DFT results

## Ca6In2ON in Fm-3m
DFT-r2SCAN results
g(EF): 0.61 per eV per atom

## MoFeSi in Pnma
DFT-r2SCAN results
g(EF): 0.52 per eV per atom

## ScNiRhAl in F-43m
DFT-r2SCAN results
g(EF): 0.67 per eV per atom

## Ca2Ag4ZnAl3 in P-4m2
DFT-r2SCAN results
g(EF): 0.52 per eV per atom